First-principles data

W2Zn2SrRa3O12 (R3m, #160) was studied in r2SCAN shifted to the HSE06 gap, where its long-wavelength limit of the optical refractive index n_∞ equals 2.13, its electronic dielectric constant equals 4.54, its refractive index n (λ = 589 nm) equals 2.19, its optical birefringence (λ → ∞) equals 0.001, its 589 nm birefringence equals 0.001 and its Abbe number equals 28.

GaAcSe2 (P21/m, #11) was studied in r2SCAN+rVV10 shifted to the HSE06 gap, where its long-wavelength limit of the optical refractive index n_∞ equals 3.04, its electronic dielectric constant equals 9.25, its refractive index n (λ = 589 nm) equals 3.49, its optical birefringence (λ → ∞) equals 0.176, its 589 nm birefringence equals 0.369 and its optical absorption edge at 1 μm⁻¹ (direct transitions only) equals 2.56 eV.

Within r2SCAN+rVV10 shifted to the HSE06 gap, BaTlAsS4 (P21/m, #11) is found to have a long-wavelength limit of the optical refractive index n_∞ of 2.35, an electronic dielectric constant of 5.53, a refractive index n (λ = 589 nm) of 2.49, an optical birefringence (λ → ∞) of 0.089, a 589 nm birefringence of 0.116 and an optical absorption edge at 1 μm⁻¹ (direct transitions only) of 3.03 eV.

Within r2SCAN+rVV10 shifted to the HSE06 gap, AgS3Br (P-1) is found to have a long-wavelength limit of the optical refractive index n_∞ of 2.21, an electronic dielectric constant of 4.89, a refractive index n (λ = 589 nm) of 2.33, an optical birefringence (λ → ∞) of 0.434, a 589 nm birefringence of 0.527 and an optical absorption edge at 1 μm⁻¹ (direct transitions only) of 2.95 eV.

Within r2SCAN shifted to the HSE06 gap+SOC, PbCs2At2Cl2 (I4/mmm, #139) is found to have a long-wavelength limit of the optical refractive index n_∞ of 2.09, an electronic dielectric constant of 4.35, a refractive index n (λ = 589 nm) of 2.29, an optical birefringence (λ → ∞) of 0.316, a 589 nm birefringence of 0.624 and an optical absorption edge at 1 μm⁻¹ (direct transitions only) of 1.87 eV.

Li2ZnS2 (P3m1) was studied in r2SCAN shifted to the HSE06 gap, where its long-wavelength limit of the optical refractive index n_∞ equals 2.17, its electronic dielectric constant equals 4.71, its refractive index n (λ = 589 nm) equals 2.25, its optical birefringence (λ → ∞) equals 0.012, its 589 nm birefringence equals 0.012 and its Abbe number equals 20.

Within r2SCAN shifted to the HSE06 gap, CuTbCaSe3 (Cmcm, #63) is found to have a long-wavelength limit of the optical refractive index n_∞ of 2.63, an electronic dielectric constant of 6.89, a refractive index n (λ = 589 nm) of 2.87, an optical birefringence (λ → ∞) of 0.059, a 589 nm birefringence of 0.075 and an optical absorption edge at 1 μm⁻¹ (direct transitions only) of 2.43 eV.

Within r2SCAN shifted to the HSE06 gap+SOC, In2PoSe2 (I41md, #109) is found to have a long-wavelength limit of the optical refractive index n_∞ of 2.68, an electronic dielectric constant of 7.17, a refractive index n (λ = 589 nm) of 3.06, an optical birefringence (λ → ∞) of 0.024, a 589 nm birefringence of 0.053 and an optical absorption edge at 1 μm⁻¹ (direct transitions only) of 1.54 eV.

ZrO2 (Pca21) was studied in r2SCAN shifted to the HSE06 gap, where its long-wavelength limit of the optical refractive index n_∞ equals 2.15, its electronic dielectric constant equals 4.60, its refractive index n (λ = 589 nm) equals 2.19, its optical birefringence (λ → ∞) equals 0.064, its 589 nm birefringence equals 0.069 and its Abbe number equals 40. As measured, ZrO2 (baddeleyite, P21/c) has a size of the birefringence of 0.07 (greatest minus least index). As measured, ZrO2 (phase not stated) has a refractive index of 2.05 and an electronic permittivity of 4.8 (refractive index squared).

Within r2SCAN shifted to the HSE06 gap+SOC, Th2AcLiN4 (Cmcm, #63) is found to have a long-wavelength limit of the optical refractive index n_∞ of 2.62, an electronic dielectric constant of 6.88, a refractive index n (λ = 589 nm) of 2.84, an optical birefringence (λ → ∞) of 0.149, a 589 nm birefringence of 0.248 and an optical absorption edge at 1 μm⁻¹ (direct transitions only) of 2.01 eV.

Within r2SCAN shifted to the HSE06 gap, Sc2Se2O10Te (P21/c, #14) is found to have a long-wavelength limit of the optical refractive index n_∞ of 1.84, an electronic dielectric constant of 3.40, a refractive index n (λ = 589 nm) of 1.88, an optical birefringence (λ → ∞) of 0.108, a 589 nm birefringence of 0.118 and an Abbe number of 36.

C18H8B2N4O4 (P-1, #2) was studied in r2SCAN+rVV10 shifted to the HSE06 gap, where its long-wavelength limit of the optical refractive index n_∞ equals 2.01, its electronic dielectric constant equals 4.04, its optical birefringence (λ → ∞) equals 0.646, its 589 nm birefringence equals 1.126, its optical absorption edge at 1 μm⁻¹ (direct transitions only) equals 1.44 eV and its calculated optical absorption onset relative to E_g equals 0.36 eV.

Within r2SCAN shifted to the HSE06 gap, HoDyK2O4 (P2/m, #10) is found to have a long-wavelength limit of the optical refractive index n_∞ of 1.80, an electronic dielectric constant of 3.25, a refractive index n (λ = 589 nm) of 1.83, an optical birefringence (λ → ∞) of 0.071, a 589 nm birefringence of 0.076 and an Abbe number of 43.

Within r2SCAN shifted to the HSE06 gap, K2YbP4O12 (I-4) is found to have a long-wavelength limit of the optical refractive index n_∞ of 1.58, an electronic dielectric constant of 2.51, a refractive index n (λ = 589 nm) of 1.62, an optical birefringence (λ → ∞) of 0.017, a 589 nm birefringence of 0.028 and an optical absorption edge at 1 μm⁻¹ (direct transitions only) of 2.46 eV.

Within r2SCAN+rVV10 shifted to the HSE06 gap, TiCsSe3 (P-1, #2) is found to have a long-wavelength limit of the optical refractive index n_∞ of 2.65, an electronic dielectric constant of 7.04, a refractive index n (λ = 589 nm) of 3.62, an optical birefringence (λ → ∞) of 0.694, a 589 nm birefringence of 2.094 and an optical absorption edge at 1 μm⁻¹ (direct transitions only) of 1.78 eV.

BiAcTl2S4 (P2/m, #10) was studied in r2SCAN+rVV10 shifted to the HSE06 gap, where its long-wavelength limit of the optical refractive index n_∞ equals 2.97, its electronic dielectric constant equals 8.85, its refractive index n (λ = 589 nm) equals 3.52, its optical birefringence (λ → ∞) equals 0.060, its 589 nm birefringence equals 0.190 and its optical absorption edge at 1 μm⁻¹ (direct transitions only) equals 1.88 eV.